{"compound": "Mg3Zn5O8", "space_group": "P3m1", "system": "P3m1 order with 25% unlike pairs", "method": "HSE03", "remark": "doubtful: it includes the strain energy of another functional's geometry", "relative energy vs. the P3m1 ordering with 12% heteroatomic pairs [meV per atom]": -1.402}
{"compound": "Mo1 N2 W1", "space_group": "P3m1", "system": "P3m1 ordering, 6% unlike pairs", "method": "PBE+SOC", "remark": "doubtful: it includes the strain energy of another functional's geometry", "relative energy vs. the P3m1 ordering with 12% heteroatomic pairs [meV per atom]": 3.022}
{"compound": "Cr1 Mo1 N2", "space_group": "P3m1", "system": "P3m1 ordering, 19% unlike pairs", "method": "DFT-PBE", "remark": "doubtful", "relative energy vs. the P3m1 ordering with 12% heteroatomic pairs [meV per atom]": 8.282}